Calculations on an isolated [110] nanowire with a diameter of 0.65 nm, made of TaP (I41md, No. 109) (10 atoms/cell, cell formula Ta5P5, 300 K, I ∥ wire axis) with PBEsol + non-self-consistent spin-orbit coupling on rescaled r2SCAN geometries (remark: not checked against measurements; partly reconstructed from the ideal cut) yield a G_ball of 3.32 G₀, a ballistic conductance per unit cross-sectional area of 0.777 ×10¹⁵ S/m², a ballistic conductance per unit area normalised by its bulk value of 20.4 and a conductivity ratio σ/σ_bulk assuming equal, constant relaxation times of 22.4.